First-principles data

Q: What does r²SCAN give for Zr4SiC2 (Cmcm)?
A: The electron count per formula unit in the interstitial region is 0.03.

Q: What does r2SCAN+rVV10 give for Na2TlInSe4 (I-4)?
A: The Tl 6s orbital occupancy per atom is 1.2, the barycentre of the filled part of the Tl 6s band referenced to the valence band edge E_v is -6.11 eV, the Tl 6p orbital occupancy per atom is 1.5, the In 5s orbital occupancy per atom is 1.0, the barycentre of the filled part of the In 5s band referenced to the valence band edge E_v is -5.65 eV and the In 5p orbital occupancy per atom is 1.6.

Q: What does r²SCAN give for CePu4Co3 (P4/mbm)?
A: The density of states at the Fermi level is 1.11 per eV per atom.

Task: estimate the r2SCAN+rVV10 result for La6CoTe2 (P-62m).
Answer: computed energy band gap 0.00 eV